With HSE06 ΔSCF on r2SCAN geometries, we obtain for Ca on Al's site next to Ge on Al's site in wurtzite AlN in P63mc (charge 0, atom: N with 1 Ge at 1.81 Å, 2 Al at 1.85 to 1.87 Å and 1 Ca at 2.22 Å, 1.8 Å from the defect) (remark: such values missed their lab check) a N 1s XPS chemical shift relative to the defect-free host of -0.10 eV. With HSE06 ΔSCF on r2SCAN+rVV10 geometries, we obtain for an N atom (in C8H25N4Zr; bonded to H, 2 C and Zr) of reacted Zr(NMe2)4 (turned into C8H25N4Zr (with H from the slab, on O)) on β-Si3N4(0001) with 6.0 OH and 6.0 NH per nm² (coverage 0.67 per nm²) (remark: not checked against measurements; the surface is metastable, as it has a lower form; other products may be lower) a N 1s binding energy shift with respect to N bound to 2 C and one Zr in gas-phase TDMAZr of 3.08 eV. Calculations on an N atom (bonded to 2 C and Zr; one of 2 alike) of intact adsorbed Zr(NMe2)4 on fluorinated m-HfO2(-111) at a coverage of 18.3 F atoms nm⁻² (coverage 0.76 per nm²) with PBEsol ΔSCF on r2SCAN+rVV10 geometries (remark: not checked against measurements; the surface is metastable, as it has a lower form; a bond of the surface opens) yield a N 1s binding energy shift with respect to N bound to 2 C and one Zr in gas-phase TDMAZr of 1.50 eV. With r2SCAN ΔSCF, we obtain for the germanium–lithium complex (Ge_Ga–Li_Ga) in GaN (gallium nitride) (charge -1, atom: N with 1 Ge at 1.82 Å, 2 Ga at 1.92 Å and 1 Li at 2.09 Å, 1.8 Å from the defect) (remark: such values missed their lab check) a N 1s XPS chemical shift relative to the defect-free host of -0.67 eV, an initial-state N 1s binding-energy shift with respect to the pristine crystal of -0.79 eV and a final-state contribution to the N 1s core-level shift relative to the perfect crystal of 0.12 eV.